Computed values

[r²SCAN on r²SCAN+rVV10 geometries] freestanding Hf0.5Zr0.5O2 membrane with (001) faces and 6 cation layers, derived from the polar oIII polymorph (Pca2_1), polar axis c, Hf and Zr in alternate planes, 1×2 cell, with 2 × (OH⁻ added on the positive face and H⁺ added on the negative face), doped with 2 Nd for Hf and 1 O vacancy per 53 Å² cell, dopants in the middle layers (remark: not checked against measurements; the doped film is only metastable; includes a rearrangement of a face): solution energy of Nd taking up hexagonal Nd2O3 and giving off monoclinic HfO2 = -0.003 eV per Nd
[one-shot HSE06 on r²SCAN+rVV10 orbitals and geometries] a free-standing (-111) film of 6 cation layers cut from monoclinic (P21/c) ZrO2, bare, doped with 2 Nd for Zr and 1 O vacancy per 44 Å² cell, dopants in the outermost cation layer (remark: not checked against measurements): solution energy of Nd taking up hexagonal Nd2O3 and giving off monoclinic ZrO2 = -0.526 eV per Nd
[PBEsol on r²SCAN+rVV10 geometries] freestanding (110)-oriented rutile TiO2 (P42/mnm) film 6 cation layers thick, 2×1 cell, bare, doped with 2 Nd for Ti and 1 O vacancy per 38 Å² cell, dopants in the second cation layer (remark: not checked against measurements): solution energy (taking up hexagonal Nd2O3 and giving off rutile TiO2) = 0.452 eV per Nd, doping-induced change in the vacuum level difference (dopant-side surface minus opposite surface) = 0.21 eV